DFT results

CsAgBr2I [I4/mmm] / GGA-PBEsol / reflectivity R(λ = 589 nm): 10.50 % / refractive index at 589 nm: 0.938 / k at 589 nm: 0.660 / refractive index at 193 nm: 2.296 / k at 193 nm: 0.897
tetragonal Fe2TiSr3O9 [#123], -1.6% uniaxial strain along [110] / r²SCAN / reflectivity R(λ = 589 nm): 33.48 % / refractive index at 589 nm: 2.790 / k at 589 nm: 1.553 / refractive index at 193 nm: 1.449 / k at 193 nm: 0.765
trigonal Al2In4Sb3As3 [#156] / r²SCAN / reflectivity R(λ = 589 nm): 36.62 % / refractive index at 589 nm: 4.001 / k at 589 nm: 0.491 / refractive index at 193 nm: 1.017 / k at 193 nm: 2.317
SrCoHgGa2 [P4/mmm] / TM / reflectivity R(λ = 589 nm): 56.20 % / k at 589 nm: 3.376 / refractive index at 193 nm: 0.932 / k at 193 nm: 1.895